First-principles data

Ga3Al4P4As3 (R3m)
functional: GGA-PBE
directionally averaged hole effective mass (harmonic mean): 0.213 m_e

Mn4Zn3Pd (Im-3m)
functional: WC
remark: doubtful: it includes the strain energy of another functional's geometry
ΔHf: 0.02 eV/atom

kyawthuite (BiSbO4) (C2/c)
functional: HSE06@PBE
theoretical bandgap energy: 4.09 eV

Ni6PSn2 (P-62m)
functional: GGA-PBEsol
electronic DOS g(EF): 0.264 states/eV per atom

IrCu2Al (R3m)
functional: GGA-PBEsol
V/N: 12.7 Å³/atom

Al5In2As5Sb2 (R3m)
functional: GFN1-xTB (tight binding)
V/N: 24.2 Å³/atom

AlB2N3 (P63mc), +0.5% biaxial strain in the (0001) plane
functional: r²SCAN
theoretical bandgap energy: 4.45 eV

Sn2FeMn5 (Amm2), uniaxial [010] strain of +1%
functional: PET-OMat-S (machine-learned potential)
elastic strain energy: 0.877 meV per atom
uniaxial tensile stress (negative in compression): 2.166 GPa